Simulation summary

Q: What does r2SCAN give for PbSnNi$_{2}$O$_{6}$ [R3] (remark: doubtful: two programs disagree under PBEsol)?
A: The energy of mixing ΔE$_{mix}$ (reference states: NiSnO$_{3}$ and NiPbO$_{3}$, both in space group R$\bar{3}$) is 20.10 meV/atom.